Calculated properties

When hexagonal boron nitride containing substitutional carbon at B(-1,0), B(1,2), N(0,1) and N(1,1), oxygen at N(-1,1) and beryllium at B(-1,1) under a strain of (+1%, 0%) is calculated with r2SCAN ΔSCF energy and orbital transition dipole, with a fixed refractive index, the excited-state radiative lifetime is 8.05 ns.

We ran ΔSCF r2SCAN with transition dipole from the orbitals on NV⁻ in 3C-SiC with cap Ge and back C at (−2, −2, +1.6)% strain and found that its excited-state radiative lifetime is 29.8 ns.